Computed values

## In1 N4 Sc2 Y1 (100) surface (I$\bar{4}$m2, #119), 6.9 Å film
PBEsol results
surface energy: 1.1 J m⁻²

## Y2Si3N4O3 (P-421m), (100) surface, 11.4 Å film
PBEsol results
surface energy: 2.6 J m⁻²